DFT results

compound	symmetry	functional	volume per atom [Å³ per atom]
monoclinic Sc₄AsTe₂Se	P2/m, monoclinic	DFT-r2SCAN	22.9
orthorhombic Y₃La₅	Pmmm, orthorhombic	DFT-r2SCAN	36.3
orthorhombic Al₂Zn₉Ca₃	Immm, orthorhombic	DFT-r2SCAN	18.3
orthorhombic OsHo₃	Pnma, orthorhombic	DFT-r2SCAN	25.8